Computed values

CdSbP in C2, monoclinic was studied in r2SCAN+rVV10 and r2SCAN (remark: signs depend on the cell's orientation), where its piezoelectric charge coefficient d14 equals -1.1 pC/N.